Calculated properties

charge-compensated La/Gd co-doped polar orthorhombic Hf<sub>0.5</sub>Zr<sub>0.5</sub>O<sub>2</sub> (Pca2_1) with La on 3.12% and Gd on 3.12% of cation sites and vacancies on 1.56% of O sites, stress-free, one quasi-random Hf15Zr15LaGdO63 cell by DFT (LDA) -> average low-frequency dielectric constant at constant strain 23.3, ε<sub>a</sub> at fixed strain (static, long axis) 20.6, b-axis static k value at fixed strain 24.7, clamped static relative permittivity along the polar axis c 24.6
t-HfO<sub>2</sub> (space group P42/nmc) with 3.12% Si on cation sites and 1.56% uncompensated V_O per O site, stress-free, one quasi-random Hf31SiO63 cell by DFT-PBEsol (remark: the same calculation in r2SCAN+rVV10 missed its lab check; the cell is held, and may deform if free; linear only in small fields; functionals disagree widely) -> average low-frequency dielectric constant at constant strain 69.2, minimum principal value of the static relative permittivity tensor at fixed strain 20.9, intermediate principal static dielectric constant at constant strain 77.7, largest eigenvalue of the static dielectric tensor at fixed strain 108.9
tetragonal P42/nmc ZrO<sub>2</sub> with In and Ta substituting 3.12% and 3.12% of the cations, respectively, stress-free, one quasi-random Zr30InTaO64 cell by DFT (LDA) (remark: the same calculation in r2SCAN+rVV10 missed its lab check; functionals disagree widely) -> average low-frequency dielectric constant at constant strain 46.5, minimum principal value of the static relative permittivity tensor at fixed strain 20.3, intermediate principal static dielectric constant at constant strain 59.0, largest eigenvalue of the static dielectric tensor at fixed strain 60.2
P21/c monoclinic phase of HfO<sub>2</sub> with Ce dopants occupying 6.25% of cation sites, clamped to the polar phase's (001) plane at +3% biaxial strain, in its own lowest orientation, one quasi-random Hf30Ce2O64 cell by DFT (r2SCAN) (remark: not checked against measurements) -> average low-frequency dielectric constant at constant strain 19.2, clamped static ε<sub>⊥</sub> with the long axis and the twofold axis in-plane 21.1, one third of the trace of the optical dielectric tensor 4.66, minimum principal value of the static relative permittivity tensor at fixed strain 16.4, intermediate principal static dielectric constant at constant strain 19.9, largest eigenvalue of the static dielectric tensor at fixed strain 21.2
tetragonal (P42/nmc) ZrO2 with La on 12.5% of the cation sites and compensating vacancies on 3.12% of the O sites, with the dopants filling adjacent cation planes in turn, normal to the polar phase's c axis, stress-free, Zr28La4O62 cell by hybrid DFT (HSE06) (remark: the same calculation in r2SCAN+rVV10 missed its lab check; the tetragonal cell is distorted, and is tetragonal only on average) -> average low-frequency dielectric constant at constant strain 44.4, minimum principal value of the static relative permittivity tensor at fixed strain 36.1, intermediate principal static dielectric constant at constant strain 46.1, largest eigenvalue of the static dielectric tensor at fixed strain 50.9
HfO<sub>2</sub> in the monoclinic P21/c structure with 3.12% O-site vacancies, uncompensated, clamped to the polar phase's (111) plane at 0% biaxial strain, in its own lowest orientation, Hf32O62 cell by DFT (r2SCAN) (remark: not checked against measurements; the monoclinic phase is strongly distorted) -> average low-frequency dielectric constant at constant strain 25.1, ε<sub>r</sub>,⊥ (static, clamped), long axis ~55° and twofold axis ~55° to the film's normal, normal within its acute angle 20.4, one third of the trace of the optical dielectric tensor 4.94, minimum principal value of the static relative permittivity tensor at fixed strain 15.7, intermediate principal static dielectric constant at constant strain 22.8, largest eigenvalue of the static dielectric tensor at fixed strain 36.8
tetragonal P42/nmc ZrO<sub>2</sub> with Lu and Nb substituting 3.12% and 3.12% of the cations, respectively, stress-free, one quasi-random Zr30LuNbO64 cell by DFT (r2SCAN) (remark: the same calculation in r2SCAN+rVV10 missed its lab check) -> average low-frequency dielectric constant at constant strain 56.1, minimum principal value of the static relative permittivity tensor at fixed strain 18.5, intermediate principal static dielectric constant at constant strain 72.5, largest eigenvalue of the static dielectric tensor at fixed strain 77.2
rutile-phase TiO<sub>2</sub> containing 2 Al in place of Ti and 1 vacant O site per 16 formula units, lowest arrangement found, (110) film clamped to the lattice of MoO2, space group C2, the ideal rutile cell's axes a ≤ b, single domain at 0 K and fixed strain by r2SCAN+rVV10 with PBEsol's Born charges and ε∞ (remark: this method missed its lab check; the rutile cell can't hold a distortion that may lower it; functionals disagree on whether it's polar; for one orientation of the dopants; undoped rutile TiO2 comes out much too soft) -> directionally averaged static relative permittivity ε<sub>r</sub> 385, out-of-plane ε(0) 53.2, a-axis static dielectric constant 181, static permittivity in the b direction 181, c-axis static dielectric constant 790
charge-compensated Al/Ga co-doped polar orthorhombic Hf<sub>0.5</sub>Zr<sub>0.5</sub>O<sub>2</sub> (Pca2_1) with Al on 6.25% and Ga on 6.25% of cation sites and vacancies on 3.12% of O sites, stress-free, one quasi-random Hf14Zr14Al2Ga2O62 cell by DFT (LDA) -> average low-frequency dielectric constant at constant strain 25.0, ε<sub>a</sub> at fixed strain (static, long axis) 20.4, b-axis static k value at fixed strain 25.2, clamped static relative permittivity along the polar axis c 29.4
P21/c monoclinic phase of ZrO<sub>2</sub> with Ce dopants occupying 12.5% of cation sites, clamped to the polar phase's (001) plane at -2% biaxial strain, in its own lowest orientation, one quasi-random Zr28Ce4O64 cell by r2SCAN+rVV10 (remark: not checked against measurements; the monoclinic phase is strongly distorted) -> average low-frequency dielectric constant at constant strain 22.0, out-of-plane static permittivity at fixed strain, long axis along the film normal and twofold axis in plane 19.4, one third of the trace of the optical dielectric tensor 5.11, minimum principal value of the static relative permittivity tensor at fixed strain 19.3, intermediate principal static dielectric constant at constant strain 20.8, largest eigenvalue of the static dielectric tensor at fixed strain 25.9
tetragonal P42/nmc ZrO<sub>2</sub> with Gd and Ta substituting 12.5% and 12.5% of the cations, respectively, stress-free, one quasi-random Zr24Gd4Ta4O64 cell by hybrid DFT (HSE06) (remark: the same calculation in r2SCAN+rVV10 missed its lab check) -> average low-frequency dielectric constant at constant strain 40.4, minimum principal value of the static relative permittivity tensor at fixed strain 24.2, intermediate principal static dielectric constant at constant strain 47.5, largest eigenvalue of the static dielectric tensor at fixed strain 49.5
monoclinic (P21/c) Hf0.5Zr0.5O2 with Si on 6.25% of the cation sites, clamped to the polar phase's (001) plane at 0% biaxial strain, in its own lowest orientation, one quasi-random Hf15Zr15Si2O64 cell by DFT (r2SCAN) (remark: not checked against measurements; the monoclinic phase is strongly distorted) -> average low-frequency dielectric constant at constant strain 18.3, clamped static ε<sub>⊥</sub> with the long axis and the twofold axis in-plane 21.1, one third of the trace of the optical dielectric tensor 4.61, minimum principal value of the static relative permittivity tensor at fixed strain 15.6, intermediate principal static dielectric constant at constant strain 18.0, largest eigenvalue of the static dielectric tensor at fixed strain 21.2